First-principles data

LDA predicts that B2Nb2S7O [Cm] (remark: doubtful: it includes the strain energy of another functional's geometry) has a ΔH_mix relative to BNbO4 (I41/amd) and BNbS4 (I41/amd) of 110.7 meV per atom.
LDA predicts that B2Nb2SO7 [Cm] (remark: doubtful: it includes the strain energy of another functional's geometry) has a ΔH_mix relative to BNbO4 (I41/amd) and BNbS4 (I41/amd) of 179.3 meV per atom.